Calculated properties

aqueous-phase [FeBr₂(H₂O)₄]+ (octahedral sextet, five unpaired electrons) was studied in ωB97M-V/SMD//B3LYP-D4 with no outer waters, where its intrinsic atomic orbital (IAO) charge of the Fe atom equals 1.74 e, its ⟨q_IAO⟩ of the Br ligands equals -0.60 e, its average H2O ligand charge (IAO) equals 0.11 e, its q_IAO(most positive H) equals 0.445 e and its spin population on Fe equals 4.23.